Computed values

Sc4Mg11Si (P21/m) was studied in r²SCAN, where its shear modulus equals 26 GPa and its Young's modulus equals 65 GPa.
Within r²SCAN, NdNiSi2 (Cmcm) is found to have a shear modulus of 74 GPa and a Young's modulus of 184 GPa.
Ca2BeN2 (Ibam) was studied in r²SCAN, where its shear modulus equals 55 GPa and its Young's modulus equals 141 GPa.
Re$_3$B$_4$ (P$\bar{3}$m1) was studied in r²SCAN, where its shear modulus equals 266 GPa and its Young's modulus equals 641 GPa.
K$_3$Li$_6$BaMn$_2$O$_8$ (C2/c) was studied in r²SCAN+U, where its shear modulus equals 24 GPa and its Young's modulus equals 64 GPa.
Within r²SCAN, Ti$_4$W$_8$Au$_3$ (I4/mmm) is found to have a shear modulus of 102 GPa and a Young's modulus of 267 GPa.
Within r²SCAN, Ac$_3$Cu$_4$Ge$_4$ (Immm) is found to have a shear modulus of 49 GPa and a Young's modulus of 123 GPa.
Within r²SCAN, MgPt8 (I4/mmm) is found to have a shear modulus of 88 GPa and a Young's modulus of 236 GPa.